{"formula": "GdMo5O8", "sg": "P21/c", "xc": "r²SCAN+U", "largest atom-resolved magnetic moment [μ_B]": 6.87, "net magnetization [T]": 0.00, "energy by which FM order is favored over the best competing order [meV per magnetic atom]": -269}
{"formula": "cubic Mn3MoC", "sg": "Pm-3m", "xc": "DFT (r2SCAN)", "largest atom-resolved magnetic moment [μ_B]": 2.28, "net magnetization [T]": 0.00, "abs(P(EF)) [%]": 12}
{"formula": "monoclinic RuZrCu2O6", "sg": "P2/m", "xc": "DFT (r2SCAN)", "largest atom-resolved magnetic moment [μ_B]": 0.80, "net magnetization [T]": 0.04, "abs(P(EF)) [%]": 17}
{"formula": "monoclinic VSCl", "sg": "C2/m", "xc": "r²SCAN+rVV10", "largest atom-resolved magnetic moment [μ_B]": 1.72, "net magnetization [T]": 0.39, "energy by which FM order is favored over the best competing order [meV per magnetic atom]": 2}
{"formula": "rhombohedral Fe2O3", "sg": "R-3", "experiment": "Fe2O3 (maghemite): saturation magnetisation = 0.52 T; Fe2O3 (α, corundum, R-3c): ordered moment = 5 μB (for Fe, approximate, neutron diffraction)", "xc": "r²SCAN+U", "largest atom-resolved magnetic moment [μ_B]": 3.99, "net magnetization [T]": 1.09, "energy by which FM order is favored over the best competing order [meV per magnetic atom]": -162}
{"formula": "triclinic V2Hf6Ge", "sg": "P1", "xc": "DFT (r2SCAN)", "remark": "the magnetic order is undecided", "largest atom-resolved magnetic moment [μ_B]": 1.46, "net magnetization [T]": 0.02, "abs(P(EF)) [%]": 9}
{"formula": "trigonal Rh4GaFeCu4O11", "sg": "P3m1", "xc": "r²SCAN+U", "remark": "the magnetic order is undecided", "largest atom-resolved magnetic moment [μ_B]": 3.61, "net magnetization [T]": 0.00}
{"formula": "orthorhombic MnCo2SiO6", "sg": "Pna2_1", "xc": "r²SCAN+U", "largest atom-resolved magnetic moment [μ_B]": 2.55, "net magnetization [T]": 0.00, "energy by which FM order is favored over the best competing order [meV per magnetic atom]": -34}
{"formula": "Cu3ZnFe8O16", "sg": "P1", "xc": "r²SCAN+U", "largest atom-resolved magnetic moment [μ_B]": 3.96, "net magnetization [T]": 0.51, "energy by which FM order is favored over the best competing order [meV per magnetic atom]": -158}
{"formula": "monoclinic Rh2ZnO5", "sg": "Cc", "xc": "DFT (r2SCAN)", "remark": "the magnetic order is undecided", "largest atom-resolved magnetic moment [μ_B]": 0.48, "net magnetization [T]": 0.28, "abs(P(EF)) [%]": 74, "energy by which FM order is favored over the best competing order [meV per magnetic atom]": 1}
{"formula": "VCo8Al7", "sg": "Pm-3m", "xc": "DFT (r2SCAN)", "largest atom-resolved magnetic moment [μ_B]": 0.81, "net magnetization [T]": 0.00, "abs(P(EF)) [%]": 0.00}
{"formula": "tetragonal FeNi2F7", "sg": "P4/mmm", "xc": "r²SCAN+U", "largest atom-resolved magnetic moment [μ_B]": 4.04, "net magnetization [T]": 0.00, "energy by which FM order is favored over the best competing order [meV per magnetic atom]": -55}
{"formula": "tetragonal AlCoB", "sg": "I4/mmm", "xc": "DFT (r2SCAN)", "remark": "the magnetic order is undecided", "largest atom-resolved magnetic moment [μ_B]": 0.49, "net magnetization [T]": 0.00, "abs(P(EF)) [%]": 0.00, "energy by which FM order is favored over the best competing order [meV per magnetic atom]": -1}
{"formula": "monoclinic AlMn3Ti2", "sg": "C2/m", "xc": "DFT (r2SCAN)", "remark": "the magnetic order is undecided", "largest atom-resolved magnetic moment [μ_B]": 2.83, "net magnetization [T]": 0.17, "abs(P(EF)) [%]": 14}
{"formula": "full-Heusler SnMnCo2", "experiment": "ordered moment = 4 μB (L2_1, for Mn); SnMnCo2 (Fm-3m): saturation magnetisation = 0.993 T (298 K, effective magnetisation, includes small anisotropy contribution; 100 nm film, ferromagnetic resonance)", "xc": "DFT (r2SCAN)", "largest atom-resolved magnetic moment [μ_B]": 3.40, "net magnetization [T]": 1.15, "abs(P(EF)) [%]": 29, "energy by which FM order is favored over the best competing order [meV per magnetic atom]": 103}
{"formula": "rhombohedral Co3V5Y", "sg": "R-3m", "xc": "DFT (r2SCAN)", "remark": "the magnetic order is undecided", "largest atom-resolved magnetic moment [μ_B]": 1.87, "net magnetization [T]": 0.34, "abs(P(EF)) [%]": 2, "energy by which FM order is favored over the best competing order [meV per magnetic atom]": 1}